According to r²SCAN+rVV10 shifted to the HSE06 gap, orthorhombic Cs2Mn3S4 (space group C222, no. 21) has a n (E ∥ a, λ = 589 nm) of 2.29, a refractive index along the b axis at 589 nm of 2.15 and a refractive index for 589 nm light polarised parallel to the c-axis of 2.29. At the HSE06 level, Y6Ge3TeS2 (space group C2/m) shows a calculated band gap Eg of 0.00 eV. According to r2SCAN, tetragonal Zr2Pt2InSb (space group I-42d, no. 122) has an E above hull of 0.0 meV/atom, a cohesive energy Ec of 5.73 eV atom⁻¹, a volumetric mass density of 10.34 g/cm3 and an E_form (SOC) of -1.106 eV atom⁻¹. At the r2SCAN level, orthorhombic Mn2Fe (space group Cmcm, no. 63) shows an optical dielectric constant (real part, 633 nm) of -1.3 and an absorptive part ε2 of the complex permittivity for 633 nm light of 21.